First-principles data

Calculations on an N atom (in C8H21N2Si; bonded to 2 C and Si, and to Si of the surface; one of 2 alike) of reacted SiH2(NEt2)2 (split into C8H21N2Si (on Co and Si) and H (on Co)) on adsorbate-free CoSi2(111) cut to expose an intact Si-Co-Si sandwich layer (coverage 0.91 × 10¹⁴ cm⁻²) with RPBE ΔSCF on r²SCAN+rVV10 geometries (remark: not checked against measurements; other products may be lower) yield a core-level N 1s binding-energy shift (relative to N bonded to 2 C and Si in gaseous SiH2(NEt2)2, after adding the adsorbate-free surface's work function) of 0.93 eV.
Calculations on an N atom (in ClH7HfN3Si; bonded to 2 H and Hf; accepting an H bond from N) of the adsorbed product of the step Hf-N-H* + SiH2Cl2 → Hf-N-SiH2Cl* + HCl (earlier: HfCl4 binds at N-H and loses Cl as HCl, then NH3 replaces the grafted group's Cl with NH2, releasing HCl (three times)) on β-Si3N4(0001) (6.0 NH2/nm², 6.0 NH/nm²) (coverage 0.67 × 10¹⁴ cm⁻²) with PBEsol ΔSCF on r²SCAN+rVV10 geometries (remark: not checked against measurements; the product may have lower forms) yield a shift in N 1s core ionisation energy relative to nitrogen attached to 3 H in NH3 gas of -4.21 eV.